HSE06 gives a (11-20) slab of SrLaAg2Ge2 (P-3m1, no. 164) (9.1 Å thick film) a work function of 3.69 eV.
PBEsol+DMFT gives Ti substituting for Nb in Ba3FeNb2O9 (P-3m1) (1 in 6) a largest lasting moment of a d shell in the paramagnet of 4.760 μB and a largest instantaneous moment of a d shell of 4.784 μB.
HSE06 gives InPd4BiSb2 (Imm2, no. 44) a density of states within about 0.4 eV of the Fermi level of 0.335 states/eV per atom and an energy of mixing from InPd4Sb3 and InPd4Bi3 in the Imm2 structure of 9.624 meV/atom.
MACE-MPA-0 (machine-learned potential) gives TaNb7P8 (Cmm2, no. 35) a shear modulus (Hill average) of 112.4 GPa, a Young's modulus (Hill average) of 285.5 GPa and a Poisson's ratio (Hill average) of 0.270.
v2-sregTM predicts that the (110) surface of rock-salt InAs (Fm-3m) (16.0 Å film) has a work function of 4.69 eV. In the lab, InAs (F-43m) shows a work function of 4.9 eV (single crystal, (110) face, cleaved facet).
r2SCAN predicts that Bi substituting for Se (site 2 of 2) in Cu2CdSnSSe3 (Cm) (1 in 12) has a lattice constant a of 8.147 Å, a lattice constant b of 8.263 Å, a lattice constant c of 7.014 Å, a mean distance from the doped site to its 4 nearest neighbours of 2.727 Å and a change in volume per atom of 1.827 %.
vdW-DF-cx predicts that a (10-10) slab of LaRuIn (P-62m, no. 189) (6.4 Å thick film) has a work function of 2.32 eV.
MACE-MPA-0 (machine-learned potential) gives In substituting for Co in B20 CoSi (P213) (1 in 16) a substitution energy of 4.82 eV.